formula & system & theory & remark & transition-state energy relative to the gas-phase reactant [eV] \\
\hline
the reaction HCHO* → HCO* + H* on Ru(0001) precovered with 1.9 (MeCp) per nm² & 1.59 nm² cell & rev-vdW-DF2 & this method missed its lab check on clean surfaces' barriers; any barrier to entering the layer is left out & -1.30 \\
reaction Rh(cod)(Cp)* → Rh(Cp)* + cod* on Rh(211) precovered with 7.3 CO per nm² & 1.78 nm² cell, cod: 1,5-cyclooctadiene & rev-vdW-DF2 & this method missed its lab check on clean surfaces' barriers; the barrier may be far too high, as the path may not begin at the reactant's lowest pose; DFT didn't follow the whole path & -0.87 \\
elementary step HCOOH* → HCOO* + H* on C$_{6}$H$_{6}$-covered Mo(110) with 1.7 preadsorbed C$_{6}$H$_{6}$ per nm² & simulation cell of 1.75 nm² in the surface plane & r2SCAN+rVV10//rev-vdW-DF2 & the same calculation in rev-vdW-DF2 missed its lab check on clean surfaces' barriers; any barrier to entering the layer is left out & -1.40 \\